Simulation summary

With r2SCAN+rVV10, we obtain for Pb3HgBr6 (C2/m) a net spin moment of 0.00 μB/atom.

Calculations on LiNiO$_{2}$ (lithium nickel oxide) (I4$_{1}$/a, tetragonal) with r2SCAN+U yield a net spin moment of 0.00 μB/atom.